| Formula | System | Functional | Remark | Isotropic part of the nitrogen-14 hyperfine tensor [MHz] | Nitrogen-14 anisotropic hyperfine parameter (A∥ − a)/2 [MHz] | ¹⁴N nuclear quadrupole coupling constant [MHz] | Site spin magnetisation (Voronoi-cell integration) [electrons] |
|---|---|---|---|---|---|---|---|
| AlN | Zn substitutional on Al neighboring a Zn substitutional on Al, charge 0, spin 1, about Cs symmetry, nucleus: N with 2 Al at 1.86 to 1.87 Å and 2 Zn at 1.98 to 2.20 Å, with the most spin | PBEsol on HSE06 geometries | not a gapped ground state in this method; sensitive to the k-mesh | 6.33 | 7.24 | 2.64 | 0.507 |
| GaN | N vacancy neighboring a Mn substitutional on Ga, charge -1, spin 2, about C1 symmetry, nucleus: N with 4 Ga at 1.92 to 1.96 Å, 3.64 Å from the atom with the most spin | PBEsol on HSE06 geometries | may be spin-contaminated | -2.80 | -0.11 | -0.19 | -0.012 |